{"formula": "trigonal NaLi2YP2", "sg": "No. 164", "case": "cell parameters taken from NaLi2AcP2", "xc": "TASK", "theoretical bandgap [eV]": 1.48}
{"formula": "rhombohedral AgInSe2", "sg": "No. 160", "xc": "PBEsol", "theoretical bandgap [eV]": 0.00, "experiment": "AgInSe2 (I-42d): band gap 1.18 eV"}
{"formula": "triclinic Cu2ZnCdGa2S6", "sg": "No. 1", "case": "-1.2% (001) biaxial strain", "xc": "DD-RSH-CAM", "theoretical bandgap [eV]": 2.26}
{"formula": "Ti8FeCo3In4", "sg": "P1", "case": "at 4 GPa", "xc": "PBEsol", "theoretical bandgap [eV]": 0.00}